Simulation summary

Q: What does PBE+D3(BJ) give for TaWAs2Cl2 in P-6m2?
A: The compression modulus is 59 GPa.